Computed values

Compound, Case, Theory, Remark, Peak position of the electron-impact ionization cross section [eV]
gaseous AlH2(SH), name: dihydrido(sulfanyl)aluminium, binary-encounter-Bethe (BEB) theory on G0W0 levels//ωB97X-D3(BJ), not checked against measurements, 57
gaseous AsEt, name: ethylarsenic, binary-encounter-Bethe (BEB) theory on G0W0 levels//ωB97X-D3(BJ), not checked against measurements, 62
gaseous AsH(NEtMe)2, name: bis(ethylmethylamino)arsine, binary-encounter-Bethe (BEB) theory on Hartree-Fock orbitals with an ωB97M-V threshold, not checked against measurements, 74
gaseous SiMe3(OEt), name: ethoxytrimethylsilane, binary-encounter-Bethe (BEB) theory on G0W0 levels//ωB97X-D3(BJ), not checked against measurements, 74